Simulation summary

Task: estimate the GGA-PBEsol result for an In-on-Sn substitution (In$_{\mathrm{Sn}}$) in trigonal SnSiGe$_{2}$ (space group P3m1, #156) (11.1% In substitution).
Answer: DOS within ~0.4 eV of E$_{F}$ 0.131 states/eV per atom

Q: What does PBE0@PBE give for trigonal GaAlN$_{2}$(11$\bar{2}$0) surface (space group P3m1, #156) (4.8 Å thick film)?
A: The electron affinity (EA) is 3.2 eV.

Task: estimate the GGA-PBEsol result for monoclinic Ga$_{2}$AlInAs$_{2}$Sb$_{2}$ (space group Pm, #6).
Answer: mean bond length at the Sb site for 4-fold coordination 2.648 angstrom

Task: estimate the HSEsol result for a neutral Th-on-Ti antisite in ThTi2O6 (space group C2/c) (36-atom cell).
Answer: calculated width of the largest electronic gap close to E$_{F}$ 4.517 eV and calculated E$_{LUMO}$ − E$_{HOMO}$ 4.517 eV